First-principles data

crystal	symmetry	case	method	remark	result
(O2)BiF6	No. 2	-	HSE	-	high-frequency dielectric constant 2.72; refractive index n 1.65; Δn 0.301; below-gap reflectance 0.060; electronic dipole polarizability 10.5 Å³ per formula unit
LiLa4NiO8	No. 65	-	r²SCAN+U	-	energy above hull (E_hull) 0.0 meV/atom; volumetric mass density 6.85 g cm⁻³
SrCuF4	No. 140	-	r²SCAN	-	vibrational free energy at 50 K 45 meV/atom; vibrational free energy at 100 K 43 meV/atom; vibrational free energy at 200 K 29 meV/atom; vibrational free energy at 298 K 6 meV/atom; vibrational free energy at 600 K -106 meV/atom; vibrational free energy at 1000 K -312 meV/atom
Sc2In	No. 194	-	r²SCAN	-	minimum Sc–In interatomic distance 2.91 Å; nearest-neighbour Sc–Sc distance 3.15 Å
TiGeTe6	No. 12	at 300 kelvin	r²SCAN+rVV10	-	phonon frequency at which cumulative κ_lat reaches 50% of the total 34 cm^-1; phonon frequency at which cumulative κ_lat reaches 90% of the total 87 cm^-1
LaMn3Rh4O12	Im-3	-	r²SCAN+U	-	minimum Mn–O interatomic distance 1.92 Å; minimum Rh–O interatomic distance 2.03 Å; minimum La–O interatomic distance 2.69 Å
MnTiGeO6	P42nm	-	r²SCAN+U	-	rms vibrational amplitude of manganese in the c direction at 298 K 0.047 Å; rms displacement of Mn perpendicular to c at 298 K 0.052 Å; rms vibrational amplitude of titanium in the c direction at 298 K 0.053 Å; rms displacement of Ti perpendicular to c at 298 K 0.063 Å; rms vibrational amplitude of germanium in the c direction at 298 K 0.048 Å; rms displacement of Ge perpendicular to c at 298 K 0.056 Å
Li2Nb4O11	No. 12	-	r²SCAN+rVV10	-	formation energy -2.77 eV/atom
BaYAuTe2Se	No. 63	-	HSE06 + SOC	-	Seebeck coefficient S (undoped, DOS scattering, 600 K) 514 uV/K; Seebeck coefficient S (undoped, DOS scattering, 900 K) 277 uV/K
Bi2GeO5	No. 62	-	r²SCAN	-	Froehlich coupling parameter of the electron polaron 2.39; polaronic binding energy of a conduction electron 126 meV; m*_pol (electron) 1.0 m₀; hole–LO-phonon Fröhlich coupling α_h 4.23; h⁺ polaron binding energy 224 meV; average LO phonon energy 52 meV
γ-LiFeO2	-	-	r²SCAN+U	-	Li-projected mean phonon frequency 367 cm^-1; Fe-projected mean phonon frequency 246 cm^-1; O-projected mean phonon frequency 417 cm^-1
Cs4KLiGa2F12	No. 166	-	r²SCAN	-	root-mean-square displacement of Cs along one axis at 0 K 0.047 Å; root-mean-square displacement of K along one axis at 0 K 0.055 Å; root-mean-square displacement of Li along one axis at 0 K 0.091 Å; root-mean-square displacement of Ga along one axis at 0 K 0.041 Å; root-mean-square displacement of F along one axis at 0 K 0.070 Å
Sr5Ge3	No. 140	conduction-band electrons	r²SCAN + SOC	The undoped crystal's own electrons and holes change the coefficient by 10 μV/K or more up to 10²⁰ per cm³ at 300 K, up to 10²¹ at 600 K and up to 10²¹ at 900 K, and the second set's often at heavier doping and lower temperature too. Those values, of which some even have their sign reversed, hang on the overlap, and on giving electrons and holes the same relaxation time. r2SCAN can close a real gap. HSE06 gives these bands no gap	Seebeck coefficient at 600 K and a carrier concentration of 1e+18 cm⁻³ 7 uV/K; Seebeck coefficient at 600 K and a carrier concentration of 1e+19 cm⁻³ 7 uV/K; Seebeck coefficient at 600 K and a carrier concentration of 1e+20 cm⁻³ 3 uV/K; Seebeck coefficient at 600 K and a carrier concentration of 1e+21 cm⁻³ -40 uV/K
SrPdF4	No. 140	-	r²SCAN + SOC	The undoped crystal's own electrons and holes change the coefficient by 10 μV/K or more up to 10¹⁸ per cm³ at 900 K, and the second set's often at heavier doping and lower temperature too. Those values hang on the gap, and on giving electrons and holes the same relaxation time. r2SCAN usually makes a gap too narrow. HSE06 gives these bands a gap of 3.58 eV; The holes are so heavy that they may hop rather than move in bands, which the calculation assumes	Seebeck coefficient S (undoped, DOS scattering, 900 K) -928 uV/K
BaLaCuS3	No. 62	at 600 kelvin	r²SCAN+rVV10	-	frequency at which the normalised accumulated lattice thermal conductivity for 100 nm crystallites reaches 50% 47 cm^-1; frequency at which the normalised accumulated lattice thermal conductivity for 100 nm crystallites reaches 90% 120 cm^-1
AgAlSiTe4	No. 82	-	r²SCAN and r²SCAN+rVV10	-	static k value 10.4